compound  symmetry  case  theory  remark  result
hydroxylated hexagonal La₂O₃(0001) surface with 10.0 OH/nm²  -  reaction O-H* + Ta(NMe2)5 → O-Ta(NMe2)4* + HNMe2 (first ligand exchange), surface cell area 1.20 nm²  r2SCAN+rVV10  -  Bader charge of the reacting O atom at the transition state -1.33 e; Bader charge of the reacting H atom at the transition state 0.55 e; Bader charge of the reacting Ta atom at the transition state 2.74 e; Bader charge of the reacting N atom at the transition state -1.22 e
pristine (110) facet of Ta  -  ordered monolayer of the amine C12H27N (R-NH2 → RNH2*, R = dodecyl), packing density 5.21 molecules/nm², 2 per supercell  BEEF-vdW on rev-vdW-DF2 geometries  not checked against measurements  reaction energy per molecule (from the uncoated surface and the gas, negative if favourable) -1.39 eV; work function of the uncoated surface 5.01 eV
monolayer MoS₂ with 8.6 O per nm² added  -  recoil ejection of SO from the surface, outward normal recoil of the entire SO group, E = 3.075 eV (2 S-O bonds to the substrate, S depth 3.25 Å from the topmost atom), 1.40 nm² lateral cell, 0 K, 1 trajectory, ejected fragment = kicked atoms + ligands carried along − any that split off  r2SCAN molecular dynamics  may be off, as the trajectory didn't conserve energy well  rise of the departing fragment (at 146.37 fs) 3.53 Å; rise of the departing fragment (at 179.37 fs) 4.02 Å; rise of the departing fragment (at 215.36 fs) 4.51 Å; rise of the departing fragment (at 263.36 fs) 5.03 Å; rise of the departing fragment (at 314.36 fs) 5.50 Å; rise of the departing fragment (at 377.36 fs) 6.00 Å
Zn in place of one N atom 4.3 Å below the TiN(100) surface  -  -  r2SCAN+rVV10 on rescaled rev-vdW-DF2 geometries  the same calculation in rev-vdW-DF2 missed its lab check on pure metals  substitution energy (Zn taken from solid Zn, N returned to gaseous NH3 minus 3/2 H2) 6.72 eV
quartz (SiO₂)  P3₂21  Hg incorporated on the Si sublattice, charge -1, spin 1/2, about C2 symmetry, nucleus: Si with 4 O at 1.59 to 1.63 Å, 3.21 Å from the atom with the most spin, mean of 2 alike  DD-PBE0 on HSE06 geometries  -  net spin on the atom (in its Voronoi cell) 0.000 electrons
gas-phase dissociation Pt(C2Me2)(CO)2 → Pt(C2Me2)(CO) + CO  -  C2Me2: 2-butyne  r2SCAN-D4//ωB97X-D3(BJ)  not checked against measurements  bond dissociation energy at 0 K 1.62 eV
a-In–Ga–Zn–O with cation ratio In:Ga:Zn = 1:3:2  -  Ga atom (bonded to 4 O; 3.96 Å from the defect) at an O vacancy holding one H (charge +1; as H on metal; the missing O was bonded to 2 Ga and 1 Zn; nearest metals Ga at 1.8 Å, Zn at 2.0 Å, Ga at 2.8 Å, Zn at 3.3 Å and Ga at 3.5 Å)  r2SCAN  such values missed their lab check; a learned potential made the glass; includes a lasting rearrangement of the glass  quadrupole coupling C_Q of ⁷¹Ga 16.3 MHz; field-gradient asymmetry η 0.36
buckled-dimer Si₀.₅Ge₀.₅(100)p(2×2) surface without adsorbates  -  O atom (bonded to 2 Si of the surface) of reacted RuO4 (split into ORu (on Ge and Si), 2 × O (on Ge and Si) and O (on Si)), surface concentration Γ = 0.82 nm⁻²  HSE06 ΔSCF on r2SCAN+rVV10 geometries  not checked against measurements; one random arrangement of the alloy; other products may be lower  core-level O 1s binding-energy shift (relative to O bonded to Ru in gaseous RuO4) -3.03 eV
thermal ALD of NiAl on Al-terminated NiAl(100) from Ni(CH2CHCH2)Cp, then Al(N(CH3)2)3, then H2  -  doses: 10 Pa for 2 s then 100 Pa for 10 s then 100 Pa for 10 s, with 5 s purges  a mean-field microkinetic model on optB88-vdW//rev-vdW-DF2 (worse than guessing on published processes)  this model missed its lab check; growth from the precursor alone may be false; the precursor already loosens a ligand as it lands; the model has no sink for the precursor's carbon, so any that stays limits growth; self-limited growth, off the film's composition, with solid C favoured  net Al growth per cycle (300 °C) 0.12 atoms/nm²; net Ni growth per cycle (300 °C) 0.18 atoms/nm²
a-InGaZnO₄ functionalized with OH at 6.9 groups/nm²  -  O atom (in C2H7O3Sn; bonded to C and Sn, and to Zn of the surface; accepting an H bond from O) of the adsorbed product of the step O-Sn(OMe)3* + H2O → O-Sn(OH)(OMe)2* + MeOH (earlier: Sn(OMe)4 monomer binds at O-H and loses OMe as MeOH), surface concentration Γ = 0.86 nm⁻²  PBEsol ΔSCF on r2SCAN+rVV10 geometries  its lab check passed, but had no case like this; one small patch, and a learned potential made the glass; the surface is metastable, as it has a lower form; the product may have lower forms  core-level O 1s binding energy (from the vacuum level of the adsorbate-free surface, calibrated to one measured line) 536.65 eV; core-level O 1s binding-energy shift (relative to the substrate's own line) 2.01 eV
amorphous In-Zn oxide (In:Zn = 2:1)  -  O atom (neighbours Zn at 1.97 Å (which has 4 O), Zn at 2.02 Å (5 O), In at 2.13 Å (6 O), In at 2.17 Å (6 O)), defect-free, quenched sample 5, 1 eV broadening, energy scale calibrated to ZnO's measured peak  r2SCAN with a full core hole  such values missed their lab check; a learned potential made the glass  onset of the O K-edge absorption (where the cross-section reaches 0.25 Mb) 532.14 eV; centroid of the O K-edge absorption (over 528 to 548 eV) 538.54 eV; peak energy of the O K-edge absorption (1st of 3 peaks) 534.9 eV; peak energy of the O K-edge absorption (2nd of 3 peaks) 536.7 eV; peak energy of the O K-edge absorption (3rd of 3 peaks) 542.0 eV
the reaction RuF5* → RuF4* + F* on Al-terminated RuAl(100) precovered with 2.8 CH3CH(CH2)CH3 per nm²  -  1.07 nm² cell  RPBE//rev-vdW-DF2  any barrier to entering the layer is left out  energy of the transition state relative to the gas-phase reactant -5.98 eV
4H-SiC  P6₃mc  defect pair of P incorporated on the C sublattice and Mg incorporated on the Si sublattice, 4H polytype, charge -1, C3v symmetry, local vibrational mode: the 2nd highest of 5, mostly of atoms other than the defect's Mg  HSE06 at r2SCAN's lattice  may lie within the host's longitudinal optical band  harmonic wavenumber 973 cm-1
CH₃C(O)₂CHCO on Ir(100)  -  -  RPBE//rev-vdW-DF2  the same calculation in rev-vdW-DF2 missed its lab check  formation energy (against CH4(g), H2O(g) and H2(g)) 6.36 eV
Hf  P6₃/mmc  substitutional Mg  RPBE on r2SCAN geometries  not checked against measurements  solution energy (against bulk Mg) 0.25 eV
SiO2 on 4H-SiC(11-20)  -  Si atom (bonded to 3 C at 1.90 to 1.96 Å and 1 Si at 2.52 Å; 2.2 Å from the defect's centre; 0.6 Å into the 4H-SiC from the interface) at an O vacancy with added H (charge -1; 0.8 Å into the amorphous SiO2 from the interface) in a stack  r2SCAN ΔSCF on HSE06 geometries  atoms' shifts narrowly missed their lab check; one small model of the interface; its carriers may lie in a trap of the stack's own; the passivant doesn't stay bonded at the defect; the frozen core made Si's shifts 12% too large in test molecules  core-level Si 2p binding-energy shift (relative to the mean line inside the 4H-SiC without the defect) -0.59 eV
non-crystalline Al₂O₃ on the (2̄01) plane of beta-phase Ga₂O₃  -  Al atom (bonded to 6 O at 1.91 to 2.14 Å; 3.5 Å from the defect's centre; 4.6 Å into the amorphous Al2O3 from the other interface) at interstitial H (charge +1; 4.5 Å into the amorphous Al2O3 from the interface) in a stack  PBEsol ΔSCF on HSE06 geometries  atoms' shifts narrowly missed their lab check; one small model of the interface; the glass has partly ordered; includes a wider rearrangement of the stack; the frozen core made Al's shifts 12% off in test molecules  core-level Al 2p binding-energy shift (relative to the mean line inside the amorphous Al2O3 without the defect) 0.44 eV; initial-state part of the Al 2p shift (relative to the mean line inside the amorphous Al2O3 without the defect) 0.59 eV; final-state (screening) part of the Al 2p shift (relative to the mean line inside the amorphous Al2O3 without the defect) -0.15 eV
the reactant complex of the gas-phase ligand exchange ZrH2Cl2 + BH3 → ZrH3Cl + BH2Cl  -  singlet  ωB97X-D3(BJ)  -  B-Cl distance (bond that the reaction forms) 3.91 Å; B-Cl Mayer bond order (bond that the reaction forms) 0.00
AlH(CH₃)₂ adsorbed on Al-terminated Al₃Ti(110) precovered with 10.0 Cl per nm²  -  1.4 nm² surface supercell  rev-vdW-DF2  the surface itself rearranges; an adsorbed state may be short-lived; the layer has a lower arrangement that the search missed; may include a further rebuilding of the surface  net Bader charge on the adsorbate 0.05 e; work function change on adsorption 0.04 eV; highest harmonic wavenumber of the adsorbate 3040 cm-1
amorphous In-Ga-Zn oxide (In:Ga:Zn = 10:1:1)  -  O atom (of a hydroxyl; neighbours Ga at 1.86 Å (which has 5 O), In at 2.24 Å (6 O); H at 0.996 Å; 1.0 Å from the defect) at interstitial H (charge +1; as a hydroxyl; nearest metals Ga at 2.4 Å, In at 2.6 Å, In at 2.8 Å, In at 2.9 Å and Zn at 3.2 Å)  r2SCAN  such values missed their lab check; a learned potential made the glass; includes a lasting rearrangement of the glass  quadrupole coupling C_Q of ¹⁷O -4.89 MHz; field-gradient asymmetry η 0.87
interstitial O in amorphous Ga2O3  -  at a site where it rests at charge 0 as a peroxide ion, with O bonded to Ga at 1.97 Å, Ga at 1.98 Å, and O bonded to Ga at 1.94 Å, Ga at 1.95 Å, Fermi level at the conduction band minimum, against ½O2  DD-PBE0  a learned potential made the glass; not checked against measurements, and a related check on crystals missed; one site in one model; includes a lasting rearrangement of the glass  formation energy (charge -2) -3.44 eV
antiparallel bilayer of CdI2-type ZnBr2 on SnSe2 sliding from AbC AcB to AbC BaC stacking  -  stacking order: bottom → top, anions: uppercase, in-plane lattices: strained to match  r2SCAN+rVV10  not checked against measurements; rough, as the fitted sliding curve is poor; the shear stress is rough  peak interlayer shear stress (out of AbC AcB stacking) 253 MPa
face-centered cubic Au  -  Nb–vacancy pair, lowest-energy state along the hop path  PBEsol  this method missed its lab check  relaxation volume -6.6 Å³
symmetrically dimerized bare diamond(100)(2×1) surface  -  surface C atom (bonded to 3 C, and to Cl of the adsorbate; 0.1 Å above the adsorbate-free surface's top heavy atom) beside intact adsorbed MoO2Cl2, surface concentration Γ = 0.99 nm⁻²  r2SCAN ΔSCF on r2SCAN+rVV10 geometries  its lab check passed, but had no case like this; partly dissociated, with a bond stretched by over 18%  core-level C 1s binding energy (from the vacuum level of the adsorbate-free surface, calibrated to one measured line) 291.84 eV; core-level C 1s binding-energy shift (relative to the substrate's own line) 0.89 eV; initial-state part of the C 1s shift (relative to the substrate's own line) 1.03 eV; final-state (screening) part of the C 1s shift (relative to the substrate's own line) -0.14 eV